First-principles data

We ran r2SCAN+D3(BJ) on PdSe$_2$ (P6$_3$/mmc, no. 194) and found that its mean density of states in a window of roughly ±0.2 eV centred on E$_F$ is 0.525 states/eV per atom and its ΔE vs. 1T structure is 287.4 meV per atom.